As3Ba2Fe2Rh2Sb (C2, no. 5) / r²SCAN / lowest ω_opt(Γ) (< 0 if imaginary) 69.74 cm-1
Br6Na2Ru (R-3, no. 148) / r²SCAN+rVV10 / N(E) within ~0.2 eV of EF 0.518 states/eV per atom / spin polarization around the Fermi energy -100 % / maximum site-projected spin moment 1.459 Bohr magnetons
SnGe4C (I-4m2) / GGA-PBEsol / lowest ω_opt(Γ) (< 0 if imaginary) 46.08 cm-1
AuNaS2 (P4/mbm, no. 127) / r²SCAN / ρ_calc 5.481 g/cc / average distance from each atom to its closest neighbor 2.562 angstrom / unit-cell parameter a 7.066 angstrom / cell length c 3.448 angstrom / mean Na-site bond distance (CN = 14) 3.308 angstrom
Ga4Al3PAs6 (R3m), +3% uniaxial strain along [0001] / DD-r²SCANH / theoretical minimum direct band gap 1.683 eV
CdGePAs (I212121) / HSE / volume per atom 24 Å^3/atom
B4P3Sb (P3m1, no. 156) / PET-OMat-S (machine-learned potential) / lowest ω_opt(Γ) (< 0 if imaginary) 92.03 cm-1
Cu7Si (Fm-3m, no. 225), +1% uniaxial strain along [110] / r²SCAN+rVV10 / volume per atom 11 Å^3/atom
CGe5Si2 (Cmm2, no. 35) / sX-LDA / N(E) within ~0.2 eV of EF 0.057 states/eV per atom
Ga7N4P2Sb (R3m, no. 160) / SG4 / N(E) within ~0.4 eV of EF 0.125 states/eV per atom
Al2Ga2In3Sb7 (R3m, no. 160) / GGA-PBEsol / bulk modulus B0 47 GPa
CdHgZn5Te7 (R3m) / MACE-MPA-0+D3(BJ) (machine-learned potential) / lowest ω_opt(Γ) (< 0 if imaginary) 16.15 cm-1
Hf4RhIn (P4/mmm) / HSE / E_f -0.5 eV atom⁻¹
AuGa7 (Fm-3m) / HSE / N(E) within ~0.2 eV of EF 0.276 states/eV per atom
GaMgZr2 (P4/mmm, no. 123) / GGA-PBEsol (remark: doubtful) / average electron speed at the Fermi level 3.436 10⁵ m/s / bare c-axis plasma frequency ωp,c 3.135 eV
PtNiCu2 (P4/mmm) / vdW-DF3-opt1 / volume per atom 12 Å^3/atom
NbNiGe (F-43m) / LDA / N(E) within ~0.2 eV of EF 0.956 states/eV per atom / average electron speed at the Fermi level 3.021 10⁵ m/s
Ba2CdIn2MgPt4 (C222, no. 21) / HSE / volume per atom 24 Å^3/atom
Hf2O7Sc2 (C2/m, no. 12) / r²SCAN / hole eff. mass (directional harmonic avg.) 2.011 m_0
BaCa2Pb3S6 (C2/m, no. 12) / PET-MAD-S 1.6+D3(BJ) (machine-learned potential) / shear modulus (VRH average) 31.81 GPa / aggregate Young's modulus Y (VRH) 79.76 GPa / highest Γ-point phonon frequency of the simulation cell 259.3 cm-1 / energy relative to the composition-weighted average of CaPbS2 and BaPbS2 in their R-3m forms 15.48 meV per atom / Poisson's ratio (Hill) 0.254 / polycrystalline longitudinal sound velocity 4.213 km/s
strontium orthostannate (Cmce, no. 64), -2% biaxial strain in the (100) plane / r²SCAN+D3(BJ) / E_strained − E_unstrained 9.826 meV per atom / mean biaxial stress (tension positive) -5.493 GPa
Se4TaV5 (Cmmm, no. 65) / LDA (remark: doubtful: it includes the strain energy of another functional's geometry) / E_f -0.5 eV atom⁻¹
Cr3MoNb2 (R-3m, no. 166) / SevenNet-0 (machine-learned potential) / bulk modulus B0 208 GPa
Cu2LaLuO4 (P-3m1, no. 164) / AM05 / theoretical energy band gap 2.5 eV